DFT results

Calculations on a two-dimensional structure of AuI with PBE yield an IP of 5.07 eV. Calculations on a two-dimensional structure of PbO (biaxial in-plane strain ε = +1%) with PBE yield an IP of 4.53 eV. Calculations on a sheet of GeS (+1.5% biaxial strain in its plane) with RPBE yield an IP of 5.07 eV. With HSE06, we obtain for a two-dimensional structure of MoTe2 an IP of 5.22 eV. Calculations on a two-dimensional structure of SnO with PBEsol yield an IP of 5.50 eV. With HSE06@PBE, we obtain for a two-dimensional structure of W2MoS3Se3 (remark: doubtful) an IP of 5.48 eV. With HSE06@PBE, we obtain for a sheet of InSe (+0.8% uniaxial strain in its plane, at right angles to a shortest lattice vector) an IP of 6.33 eV. Calculations on a sheet of BSb with HSEsol yield an IP of 4.83 eV.